DFT results

## cubic potassium hexabromostannate
r²SCAN results
elastic shear modulus: 7 GPa
tensile modulus: 18 GPa

## H8RuTi3 in Pm-3m
r²SCAN results
elastic shear modulus: 68 GPa
tensile modulus: 179 GPa

## C7F2O3Sr2 in Amm2
r²SCAN+rVV10 results
elastic shear modulus: 40 GPa
tensile modulus: 102 GPa

## Al2O6SnTi in P-3
r²SCAN+rVV10 results
elastic shear modulus: 51 GPa
tensile modulus: 122 GPa